With r²SCAN+rVV10, we obtain for a surface Zr atom (bonded to 6 O, and to N of the adsorbate; 1.3 Å below the adsorbate-free surface's top heavy atom) beside the adsorbed product of the step O-H* + O-Hf(NEtMe)3* → (O)2Hf(NEtMe)2* + HNEtMe (earlier: Hf(NEtMe)4 binds at O-H and loses NEtMe as HNEtMe) on hydroxylated monoclinic ZrO2(-111), with 4.5 bridging OH per nm² (coverage 0.75 per nm²) (remark: the product may have lower forms) a shortest bond length Zr-O of 2.10 Å, a longest bond length Zr-O of 2.22 Å and a bond length Zr-N (to the adsorbate) of 2.42 Å.